Computed values

Compound & System & Theory & Remark & Result \\
\hline
SiH3F/Mo(110) adsorption system & - & rev-vdW-DF2 & - & change in zero-point energy upon adsorption -0.05 eV; adsorbate net charge from Bader charge analysis -0.71 e; ΔWF on adsorption, 1.12 nm² per adsorbate 0.24 eV; largest harmonic frequency of the adsorbed species 1572 cm^-1 \\
Al(acac)(CH3)2 adsorbed on Ru(0001) & acac: acetylacetonate & rev-vdW-DF2 & a pose with a barely broken bond is lower; some starts fell apart, so it may be short-lived & change in zero-point energy upon adsorption -0.05 eV; adsorbate net charge from Bader charge analysis -0.71 e; ΔWF on adsorption, 1.59 nm² per adsorbate -0.61 eV; largest harmonic frequency of the adsorbed species 3033 cm^-1 \\